Formula	Symmetry	Case	Functional	Remark	Result
decomposition of Si3H8* to SiH3SiHSiH3* + H* over silicon-terminated NbSi2(10-12) with preadsorbed niobium (16.9 atoms/nm²)	-	cell cross-section 1.53 nm^2	r²SCAN+rVV10//rev-vdW-DF2	the same calculation in rev-vdW-DF2 missed its lab check on clean surfaces' barriers; the surface itself rearranges; the layer rearranges into a lower form than its reference; the layer is metastable; only an estimate, as no saddle converged; a reactant or product has no intact minimum	ETS − E(gas-phase reactant) -2.78 eV; TS energy shift, covered minus clean surface, gas-referenced -1.31 eV
amorphous multicomponent oxide with In, Ga and Zn cations in a mole ratio of 3:1:1	-	O atom (bonded to 4 In; 3.53 Å from the defect) at an O vacancy (charge +2; the missing O was bonded to 4 In; nearest metals In at 2.2 Å, In at 2.5 Å, In at 2.6 Å, In at 2.7 Å and In at 3.1 Å)	HSE06 on r²SCAN geometries	such values missed their lab check; a learned potential made the glass; the sign means little, as η is near 1	¹⁷O quadrupole coupling constant (C_Q) 3.63 MHz
rearranged form of bare β-Si3N4(0001)	-	one impact of a neutral 50 eV Ar atom, incident along the normal, on a line that passes 0.67 Å from N 0.5 Å below the top and 1.64 Å from Si 0.9 Å below the top, slab at 0 K	r²SCAN molecular dynamics	one trajectory, not a mean	end-of-run kinetic energy of the non-escaping atoms at t = 525 fs 3.51 eV; rise in the system's potential energy when the run ends at 525 fs 7.71 eV; final energy loss to the surrounding solid through damping after 525 fs 33.38 eV
substitutional C at the Si site near the interface between SiO2 and the polar faces of 4H-SiC	-	amorphous SiO2 on 4H-SiC(000-1) (C face), interface no. 2, 5.2 Å from the interface into the SiO2, site with 4 O nearest neighbours	HISS	one site in one model; a metastable level in HSE06; not converged with the cell's size; the same calculation in HSE06 missed its lab check	(-1/-2) charge transition level above the VBM of 4H-SiC 2.83 eV
Ga at the Cu(111)/TaN(0001) coincidence interface with N-terminated WC-type TaN	-	interfacial solute density of one atom per 0.66 nm², 4:3 surface cells in coincidence at 30°, TaN side strained by -0.6% and -0.6%	r²SCAN	not checked against measurements; an idealized interface, with no sites tried inside the TaN; the fracture surfaces are metastable	free-surface segregation energy of a solute from a substitutional site in bulk Cu to the TaN fracture surface (negative if bound) -0.46 eV
a-In-Ga-O (cation ratio In:Ga = 1:1)	-	Ga atom (bonded to 4 O; 3.40 Å from the defect) at interstitial H (charge -1; as H on metal; nearest metals In at 1.8 Å, In at 2.2 Å, In at 2.5 Å, Ga at 3.0 Å and Ga at 3.2 Å)	HSE06 on r²SCAN geometries	such values missed their lab check; a learned potential made the glass; usually not the lowest form at this charge	⁷¹Ga quadrupole coupling constant (C_Q) 15.2 MHz
beta-Ga2O3	-	nearest-neighbor Be_Ga–Ti_Ga pair, charge 0, at a 4-fold site of Ga and a 6-fold site of Ga, C1 symmetry, local vibrational mode: the only one	HSE06 at r²SCAN's lattice	its lab check passed, but had no case like this; may lie within the host's longitudinal optical band	harmonic frequency 833 cm^-1
non-crystalline SiO2 carrying 4.1 fluorine atoms per nm² of surface	-	C atom (bonded to 2 H, N and C) of intact adsorbed (3-aminopropyl)triethoxysilane, coverage 0.69 × 10¹⁴ cm⁻²	HSE06 ΔSCF on r²SCAN+rVV10 geometries	not checked against measurements; one small patch, and a learned potential made the glass; the surface is metastable, as it has a lower form	core-level C 1s binding-energy shift (relative to C bonded to 2 H, N and C in gaseous APTES) 0.99 eV
hydroxylated monoclinic HfO2(-111), with 2.3 terminal OH and 2.3 bridging OH per nm²	-	surface O atom (bonded to Hf, and to Zr of the adsorbate; accepting an H bond from O; level with the adsorbate-free surface's top heavy atom) beside the adsorbed product of the step O-Zr(C5H5)(NMe2)2* + H2O → O-Zr(C5H5)(NMe2)(OH)* + HNMe2 (earlier: ZrCp(NMe2)3 binds at O-H and loses NMe2 as HNMe2), coverage 0.76 per nm²	PBEsol ΔSCF on r²SCAN+rVV10 geometries	its lab check passed, but had no case like this; the product may have lower forms	EB(O 1s) (adsorbate-free surface E_vac = 0, calibrated to one experimental line) 535.00 eV; binding energy offset of the oxygen 1s photoemission peak from the substrate's own peak -0.35 eV
orthorhombic Hf0.5Zr0.5O2 between W(001) electrodes	-	Hf atom (bonded to 5 O at 2.10 to 2.23 Å, 1 F at 2.17 Å and 1 W at 3.74 Å; bonded to the added F; 2.6 Å into the orthorhombic Hf0.5Zr0.5O2 from the electrode's outer plane that the polarization points towards) at F on O's site (2.1 Å into the orthorhombic Hf0.5Zr0.5O2 from the electrode's outer plane that the polarization points towards) in a stack	r²SCAN	one small model of the interface	q_Bader(Hf) in the ground state 2.34 e; number of extra electrons on the core-ionised atom in bands within approximately 1 eV of the Fermi level 0.68
antipolar orthorhombic (Pbca) HfO2 with Be on 3.12% of the cation sites and compensating vacancies on 1.56% of the O sites	-	clamped to the polar phase's (001) plane at +2% biaxial strain, in its own lowest orientation, one quasi-random Hf31BeO63 cell	LDA	not checked against measurements	ΔE relative to the polar Pca2_1 film -10.5 meV per formula unit
a shorted capacitor of wurtzite Ga0.67Sc0.33N (0001) between Si-ended CoSi2(111) electrodes	-	8 cation planes thick, ordered alloy with zigzag chains of the rarer cation, fluorite-type CoSi2 strained to fit the film, abrupt single-domain model	RPBE on r²SCAN+rVV10 geometries	the same calculation in r2SCAN+rVV10 missed its lab check; includes any change in the interface's bonding	ΔΦB for electrons (P away from electrode − P toward electrode) -0.59 eV
V_N with OH added near the Si3N4/Si(001) interface	-	0.1 angstroms inside the silicon from interface 1	HSE	one site in one model; the passivant doesn't stay bonded at the defect	total spin magnetisation in charge state -1 1 μ_B; largest Hirshfeld atomic magnetic moment, on Si, in charge state -1 0.46 μ_B
interstitial Sn in amorphous Cu50Zr50	-	initial guess: largest voids, structure relaxed, mean across sites	r²SCAN	a learned potential made the glass	q_Bader(Sn) at the lowest-barrier saddle point -1.04 e; Bader volume of Sn at the saddle point of the lowest-barrier hop 25.7 Å^3; magnetic moment of Sn at the easiest hop's saddle 0 μ_B; nearest-neighbor distance of Sn at the saddle point of the lowest-barrier hop 2.57 angstrom
wurtzite GaN	P63mc	Be on Ga's site next to Zn on Ga's site, net spin 1 μB at charge +1 and 0 μB at charge 0	DD-r²SCAN	one charge is never the lowest (negative U); such values missed their lab check	vertical photoluminescence energy for electron capture at charge +1 1.69 eV; vertical excitation energy from the VBM to the defect level, initial charge state +1 2.00 eV
galena (PbS)	#225	Pd_Pb center	r²SCAN+rVV10 with HSE06 band edges	this method missed its lab check on levels	zero-phonon energy for hole capture at a centre of charge -1 0.46 eV
gaseous GaHCl	-	name: chlorohydridogallium	binary-encounter-Bethe (BEB) theory on Hartree-Fock orbitals with an ωB97M-V threshold	this method missed its lab check	maximum total electron-impact ionization cross section 6.81 Å²
cubic TaC	#225	S_i center, most stable site, S takes a site of C and pushes that atom out, S next to 1 C and 6 Ta, host C displaced off the lattice sites	r²SCAN	-	S Bader charge -1.21 e; S Bader volume 15.3 Å^3
reaction chd* → cyclo[CH2CHCHCHCHCH]* + H* on Ru(0001) precovered with 2.5 acac per nm²	-	1.59 nm² cell, acac: acetylacetonate, chd: 1,3-cyclohexadiene	rev-vdW-DF2	this method missed its lab check on clean surfaces' barriers; any barrier to entering the layer is left out	ETS − E(gas-phase reactant) -1.36 eV
clean Cu(111) surface	-	O atom (bonded to C and Ge, and to Cu of the surface; O-C 1.43 Å, O-Ge 1.87 Å, O-surface Cu 2.04 Å) of intact adsorbed Ge(OMe)4, coverage 1.14 × 10¹⁴ cm⁻²	RPBE ΔSCF on r²SCAN+rVV10 geometries	not checked against measurements; at best metastable, as a reacted form is lower	core-level O 1s binding-energy shift (relative to O bonded to C and Ge in gaseous Ge(OMe)4, after adding the adsorbate-free surface's work function) -2.00 eV
tetragonal Nb4N3	#139	vacancy-mediated migration of Ir, occupying the Nb lattice site, associated with a missing Nb atom	RPBE on r²SCAN geometries	the same calculation in r2SCAN missed its lab check	extrinsic diffusion activation energy (fixed vacancy concentration) 2.91 eV
clean rutile GeO2(110) slab	-	ordered monolayer of the alcohol C8H18O (R-OH → RO* + H*, R = octyl, H* on a surface anion), 2.8 molecules/nm², 1 per cell	rev-vdW-DF2	this kind of calculation missed its lab check; sensitive to the slab's thickness	monolayer thickness d between the uppermost atoms of the uncoated substrate and of the molecules, neglecting H 5.9 angstrom
C on O's site with added H near the interface of amorphous HfO2 on amorphous InGaZn4O7	-	0.2 Å into the amorphous HfO2 from interface 1	TASK	one site in one model; a metastable level in HSE06; the glass itself may hold the carrier; the passivant doesn't stay bonded at the defect; includes a wider rearrangement of the stack; the same calculation in HSE06 missed its lab check	(+4/+3) charge transition level above the VBM of amorphous InGaZn4O7 0.99 eV; (+3/+2) charge transition level above the VBM of amorphous InGaZn4O7 1.99 eV; (+2/+1) charge transition level above the VBM of amorphous InGaZn4O7 1.50 eV
SiH3 adsorbed on Ni-terminated δ-Ni2Si(100) (axes b < a < c) precovered with 5.7 Cl per nm²	-	1.05 nm² cell	optB88-vdW//rev-vdW-DF2	the same calculation in rev-vdW-DF2 missed its lab check on clean surfaces	E_f (vs. SiH4(g), H2(g)) -1.21 eV; adsorption energy relative to that on the clean surface (positive = destabilized) 0.42 eV